compound & case & functional & remark & initial-state C 1s core-level binding-energy shift relative to the perfect crystal, averaged over 3 atoms 2.4 Å from the defect center [eV] & initial-state Si 2p core-level binding-energy shift relative to the perfect crystal, averaged over 2 atoms 2.8 Å from the defect center [eV] & initial-state shift in Si 2p core-electron binding energy (ΔCEBE) from its perfect-crystal value, for a single atom 2.9 Å from the defect center [eV] & initial-state C 1s core-level binding-energy shift relative to the perfect crystal, averaged over 5 atoms 3.3 Å from the defect center [eV] & initial-state Si 2p core-level binding-energy shift relative to the perfect crystal, averaged over 2 atoms 3.6 Å from the defect center [eV] & initial-state Si 2p core-level binding-energy shift relative to the perfect crystal, averaged over 2 atoms 3.8 Å from the defect center [eV] \\
\hline
4H-silicon carbide & Cl–Ga defect pair (Cl(C)–Ga(Si)), 4H polytype, +2 charge state, at the C site with 4 Si neighbors at 1.89 Å and the Si site with 4 C neighbors at 1.89–1.90 Å & r2SCAN & such values missed their lab check & 0.47 & 1.67 & 1.73 & 1.02 & 0.46 & 0.48 \\